compound; symmetry; case; method; remark; result
hydroxylated monoclinic ZrO2(-111), with 4.5 bridging OH per nm²; -; "Hf atom (in C6H16HfN2; bonded to 2 N, and to 4 O of the surface) of the adsorbed product of the step O-H* + O-Hf(NEtMe)3* → (O)2Hf(NEtMe)2* + HNEtMe (earlier: Hf(NEtMe)4 binds at O-H and loses NEtMe as HNEtMe), coverage 0.75 per nm²"; PBEsol ΔSCF on r2SCAN+rVV10 geometries; "not checked against measurements; the product may have lower forms; less sure for a transition metal in a compound"; ΔBE(Hf 4f7/2) vs. Hf bonded to 4 N in Hf(NEtMe)4(g) -0.21 eV
PtAl2; Fm-3m; fluorite-type structure, under a constant hydrostatic pressure of 8 GPa, in tension along [100], other stresses relaxed, stress and strain counted from the hydrostatic state; r2SCAN; past the first instability in r2SCAN; "volume change at 10% tensile strain 1.6 %; volume change at 12.5% tensile strain 1.8 %; volume change at 15% tensile strain 2.1 %; volume change at 17.5% tensile strain 2.5 %; volume change at 20% tensile strain 2.8 %; volume change at 22.5% tensile strain 3.3 %"
gaseous Co(C2Me2)(CO)2(NO); -; name: (2-butyne)dicarbonyl(nitrosyl)cobalt; ωB97X-D3(BJ); -; "C–Co–N valence angle 114 degrees; C2Me2-Co-N angle 115 degrees"
CHCCHC/RuAl(110) with mixed Al/Ru termination; -; -; rev-vdW-DF2; -; "Bader net charge Q_ads -1.70 e; Δφ on adsorption at 1.01 nm² per adsorbate -0.34 eV; highest harmonic wavenumber of the adsorbate 3057 1/cm"
amorphous In-Ga-Zn oxide (In:Ga:Zn = 1:3:6); -; "O atom (of a hydroxyl; neighbours Zn at 1.99 Å (which has 4 O), Zn at 2.01 Å (4 O), Zn at 2.04 Å (4 O); H at 0.971 Å; 0.97 Å from the defect) at interstitial H (charge +1; as a hydroxyl; nearest metals Zn at 2.5 Å, Zn at 2.5 Å, Zn at 2.6 Å, Ga at 3.1 Å and In at 3.6 Å)"; LAK with a full core hole on r2SCAN geometries; "such values missed their lab check; a learned potential made the glass; includes a lasting rearrangement of the glass"; "change in oxygen K-edge X-ray absorption onset energy from that of the same atom without the defect 2.00 eV; O K-edge absorption centroid shift relative to the same atom without the defect 0.60 eV"
O-vacancy defect near the interface of an amorphous Y2O3 film on amorphous SiO2; -; d = 0.7 Å from interface 1 into a-Y2O3, first shell 1 Si / 3 Y; HISS; "one site in one model; a nearby site is lower; a lower state of another sort isn't counted; a lower structure may be missing; the same calculation in HSE06 missed its lab check"; Et − Ev (+2/+1), a-Y2O3 2.35 eV
ZrO2, tetragonal, S.G. P42/nmc, cation sites 6.25% Ge and 6.25% Ti; -; unstressed, disorder represented by a single Zr28Ge2Ti2O64 quasirandom cell; PBEsol; the same calculation in r2SCAN+rVV10 missed its lab check; "tr(ε^S)/3 (static, relative) 44.0; lowest principal low-frequency permittivity at constant strain, electronic plus ionic 20.1; ε2^S (static, ε1^S ≤ ε2^S ≤ ε3^S, principal values) 50.5; largest principal static εr at constant strain 61.5"
reactant complex of the gas-phase oxidative addition Cu(hfac) + NH3 → CuH(hfac)(NH2); -; "singlet; hfac: hexafluoroacetylacetonate"; ωB97M-V//ωB97X-D3(BJ); not checked against measurements; enthalpy relative to the separated reactants at 298 K -127.4 kJ/mol
diffusion of the interstitial H along the coincidence interface of IrAl(110) with O-terminated α-quartz SiO2(0001); -; 10:6 surface unit cells, twist angle 0°, in-plane strain in SiO2 of 1.4% and -0.6%; r2SCAN; "this method missed its lab check; an idealized interface"; defect segregation energy with respect to bulk IrAl (negative = bound) -2.72 eV
Al(EtCp)Cl2 adsorbed on Al-terminated NiAl(100); -; -; detailed balance with unit sticking on rev-vdW-DF2; "this method missed its lab check on binding energies; an adsorbate's ring lies on the surface, and has nearly left its metal"; "base-10 logarithm of the desorption rate constant in s⁻¹ at 200 °C -16.9; base-10 logarithm of the desorption rate constant in s⁻¹ at 300 °C -10.8; base-10 logarithm of the desorption rate constant in s⁻¹ at 400 °C -6.5"
wurtzite AlN co-doped with Sr (4.17% of cation sites) and Ge (4.17% of cation sites); -; stress-free, single Al44Sr2Ge2N48 special quasirandom structure, collective polarization reversal through the hexagonal-BN-like intermediate; r2SCAN+rVV10; -; "anion switching displacement relative to the cations (mean) 1.191 Å; effective charge per anion over the polarization reversal path -2.97 e"
Si vacancy near the interface of nitrided SiO2 on Si(110); -; 2.7 Å from interface 1 into the Si, bonded to 4 Si atoms; HISS; "one site in one model; a nearby site is lower; a lower state of another sort isn't counted; the defect moves or rebonds away from this site; includes a wider rearrangement of the stack; its rebonding leaves an atom further out short of a bond; not converged with the cell's size; the same calculation in HSE06 missed its lab check"; thermodynamic transition level ε(+1/0) relative to the Si valence band maximum 0.65 eV
zincblende ZnSe; -; Se_{Zn}, M_tot = 0 μ_B at q = 0, M_tot = 1 μ_B at q = -1; HSE06; such energies were too low in their lab check; "E_abs for electron photoemission to the conduction band from q = -1 (vertical) 1.54 eV; photon energy of vertical emission on hole capture at charge -1, if radiative 0.88 eV"
zincblende BN; -; Mn_{B}, charge +2, spin 1, about Td symmetry, nucleus: B with 4 N at 1.55 to 1.57 Å, 4.44 Å from the atom with the most spin, mean of 12 alike; HSE06; in a test radical the isotropic part was over 25% off the all-electron value; "smallest-magnitude ¹¹B A-tensor principal component 0.01 MHz; middle ¹¹B hyperfine tensor eigenvalue (ordered by magnitude) 0.10 MHz; principal ¹¹B hyperfine coupling constant with the largest absolute value 0.91 MHz; core-polarization contribution to the ¹¹B isotropic hyperfine coupling constant -0.03 MHz"
6-layer MoS2 with the layer registry AbA/BcB/AbA/CaC/BcB/CaC; -; anion positions in capital letters, lowest atomic plane first; r2SCAN+rVV10; -; "out-of-plane distance between the interfacial atomic planes of layers 1 and 2 from the bottom 3.103 Å; out-of-plane distance between the interfacial atomic planes of layers 2 and 3 from the bottom 3.094 Å; out-of-plane distance between the interfacial atomic planes of layers 3 and 4 from the bottom 3.092 Å; out-of-plane distance between the interfacial atomic planes of layers 4 and 5 from the bottom 3.094 Å; out-of-plane distance between the interfacial atomic planes of layers 5 and 6 from the bottom 3.104 Å"
HfZrO4; Pc; Ta on Hf's site next to a vacancy of O, polar orthorhombic phase, Hf and Zr in alternate (001) planes, charge -2, spin 1/2, on the O site with 1 Hf and 2 Zr at a mean 2.11 Å, about C1 symmetry, nucleus: Zr with 6 O at 2.03 to 2.31 Å, 3.06 Å from the atom with the most spin; HSE06; "hardly checked against measurements for such a metal; the isotropic part is numerically unsure by about 3 MHz; the isotropic part lacks core polarization"; "⁹¹Zr principal hyperfine coupling constant of smallest magnitude -12.5 MHz; A(⁹¹Zr) principal value (middle in magnitude) -19.2 MHz; ⁹¹Zr hyperfine interaction tensor eigenvalue of greatest magnitude -34.8 MHz"
α-GaN; -; nearest-neighbor Fe_{Ga}–F_{N} pair, charge +1, spin 2, about Cs symmetry, nucleus: Ga with 4 N at 1.91 to 1.96 Å, 3.22 Å from the atom with the most spin, mean of 2 alike; r2SCAN on HSE06 geometries; -; "⁶⁹Ga quadrupole coupling constant 7.51 MHz; local spin population from Voronoi analysis 0.011 electrons"
zinc-blende GaAs; F-43m; Au on Ga's site, net spin 3 μB at charge +1 and 2 μB at charge 0; HISS; "the spin is unsure; such values missed their lab check"; "energy released on relaxing charge state +1 from the equilibrium geometry of charge state 0 to its own 0.15 eV; Huang–Rhys S of the final charge state +1 after a vertical transition at the geometry of charge state 0 12; effective vibrational quantum ħΩ at charge +1 along the generalized coordinate Q between charge states +1 and 0 12 meV; energy released on relaxing charge state 0 from the equilibrium geometry of charge state +1 to its own 0.15 eV; Huang–Rhys S of the final charge state 0 after a vertical transition at the geometry of charge state +1 12; effective vibrational quantum ħΩ at charge 0 along the generalized coordinate Q between charge states +1 and 0 12 meV"
hydroxylated α-cristobalite SiO2(101) with 4.9 single silanols per nm²; -; reaction O-H* + MnCp2 → O-Mn(C5H5)* + CpH (first ligand exchange), 1.63 nm² surface cell; r2SCAN+rVV10; -; "transition-state interatomic distance of the H–C bond made in the reaction 1.38 Å; transition-state interatomic distance of the Mn–O bond made in the reaction 2.07 Å; TS bond length of the O–H bond that is cleaved 1.27 Å; length of the shortest of 5 scissile Mn–C bonds in the TS geometry 2.35 Å; TS bond length r(Mn–C), longest of 5 bonds broken in the reaction 3.12 Å; lower bound on the imaginary vibrational wavenumber of the transition state 1059 1/cm"
the reactant complex of the gas-phase protolysis TaH2F3 + H2 → TaH3F2 + HF; -; singlet; ωB97M-V//ωB97X-D3(BJ); not checked against measurements; enthalpy relative to the separated reactants at 298 K -22.0 kJ/mol
HfN; Fm-3m; In migration by the vacancy mechanism, on N's site, paired with a vacancy of N; r2SCAN; -; "Bader charge on In at the saddle point -1.59 e; In magnetic moment at the saddle point 0 μ_B; relaxation volume ΔV_rel at the transition state 29.3 Å^3; d_min(In-Hf) at the TS 2.47 Å; d_min(In-N) at the TS 3.06 Å"
amorphous InZnO_x (In/Zn = 5/1); -; O atom (bonded to 4 In at 2.14 to 2.19 Å), quenched, defect-free, sample ID 5; r2SCAN; "such values missed their lab check; a learned potential made the glass"; "electric quadrupole coupling constant C_Q of the O-17 nucleus 1.46 MHz; asymmetry parameter of the nuclear quadrupole interaction 0.74"
short-circuited capacitor of tetragonal P4mm KNbO3(001) with Rh-terminated RhAl(001) electrodes; -; 16 cation layers, NbO2 below, KO above, CsCl-type RhAl lattice-matched to the film, abrupt interfaces, monodomain, polarization oriented toward the top interface; r2SCAN+rVV10; "not checked against measurements; the electrode is strained by up to 5.6%; carriers spilled into the film in r2SCAN+rVV10, so barriers and fields reflect a pinned band edge, not the interface"; zero-field P⊥ of the film-center structure 35.9 μC/cm2
SnO2(110) (rutile, fluorinated, F coverage 9.3 nm⁻²); -; ligand transfer F* + Hhfac → hfac* + HF, which hands hfac to a top Sn atom (originally bonded to 5 O and 1 F), 1.29 nm² surface cell; rev-vdW-DF2//r2SCAN+rVV10; "r2SCAN+rVV10 missed its lab check on barriers; a lower path may exist; its electronic state is in doubt; sensitive to the slab's thickness"; overall activation energy with desorption included, taken as the largest climb from any state to a later one 1.04 eV
the reaction CHCHCHCC* → CHCHCC* + CH* on Al-terminated Ni2Al3(10-11); -; -; harmonic transition-state theory on rev-vdW-DF2; this method missed its lab check on barriers; "decadic logarithm of the forward rate coefficient in s⁻¹ at 200 °C -2.7; decadic logarithm of the forward rate coefficient in s⁻¹ at 300 °C 0.1; decadic logarithm of the forward rate coefficient in s⁻¹ at 400 °C 2.1; log10(k_rev/s⁻¹) at 300 °C, per site at unit coverages -5.8"
Ag at the Σ3 (112) coherent twin (symmetric tilt about [1-10]) in bcc W; -; substituted for W, areal solute concentration 1.36 atoms/nm²; r2SCAN; -; "nearest-neighbour Ag–W spacing (minimum) 2.71 Å; q_Bader(Ag solute) -0.54 e; change in grain boundary normal expansion with respect to the clean boundary 0.00 Å"
hydrogenated amorphous SiC with 42 atomic percent hydrogen (simulated as Si40C44H60); -; reaction Si-H + HBr → Si-Br + H2 of one molecule with one Si-H bond, at one 1.49 Å bond picked for a low transition state, with the attacked Si bonded to 1 H and 3 C, and the leaving H to 1 Si, before the molecule comes; r2SCAN+rVV10; the glass is a bond-switching model; "attacked-Si Bader charge 2.72 e; QTAIM charge of the leaving H atom -0.67 e"
clean Si(111)-(2×2) adatom–rest-atom surface; -; C atom (bonded to O and 2 C, and to Si of the surface) of intact adsorbed acetylacetone (enol), adsorbed at an areal density of 0.65/nm²; HSE06 ΔSCF on r2SCAN+rVV10 geometries; "the real surface's full reconstruction is left out; at best metastable, as a reacted form is lower"; C 1s BE (vs. E_vac of the adsorbate-free surface, one-point calibration to experiment) 290.64 eV
wurtzite ZnO with 8.33% Na on the cation sublattice compensated by V_O on 4.17% of O sites; -; fully relaxed, single Zn44Na4O46 SQS, single domain; LDA; not checked against measurements; "piezoelectric tensor element e33 1.20 C/m²; piezoelectric tensor element e31 -0.58 C/m²; piezoelectric tensor element e15 -0.48 C/m²; effective piezoelectric stress coefficient e31,f of a clamped film -1.19 C/m²"
RhSi thermal ALD with sequential Rh(CH2CHCH2)3 and SiH3Cl pulses on Si-terminated RhSi(011) (MnP-type cell with b < a < c); -; doses: 10 Pa for 2 s then 100 Pa for 10 s, with 5 s purges; a mean-field microkinetic model on RPBE//rev-vdW-DF2 (worse than guessing on published processes); "this model missed its lab check; growth from the precursor alone may be false; the precursor already loosens a ligand as it lands; the model has no sink for the precursor's carbon, so any that stays limits growth; some by-products' volatility is assumed; no growth of RhSi, with solid C favoured; that may be false, as this functional puts deposition too far uphill"; "net growth per cycle (GPC) of Rh at 200 °C 0.020 atoms/nm²; net growth per cycle (GPC) of Si at 200 °C 0.011 atoms/nm²"
VN; P-6m2; Sn_{i}; RPBE on r2SCAN geometries; "not checked against measurements; it pushes an atom of V off its site"; Sn defect formation energy (reference: elemental bulk Sn) 15.07 eV
monoclinic HfO2; -; nearest-neighbor Ta_{Hf}–C_{O} pair, charge 0, spin 1/2, on the O site with 4 Hf at a mean 2.20 Å, about C1 symmetry, nucleus: O with 3 Hf at 2.13 to 2.29 Å and 1 Ta at 2.26 Å, 2.62 Å from the atom with the most spin; r2SCAN on HSE06 geometries; this charge is never the stable one; "e²qQ/h for ¹⁷O -1.51 MHz; local spin population from Voronoi analysis 0.031 electrons"